Computed values

compound & case & functional & remark & ⁶⁹Ga quadrupolar coupling constant C_Q [MHz] & spin density integrated over the atom's Voronoi cell [electrons] \\
\hline
GaN & boron substitutional on gallium adjacent to a fluorine substitutional on nitrogen, charge +1, spin 1/2, about C1 symmetry, nucleus: Ga with 4 N at 1.93 to 1.96 Å, 3.15 Å from the atom with the most spin & DD-PBE0 on HSE06 geometries & this charge is never the stable one & 3.15 & 0.011 \\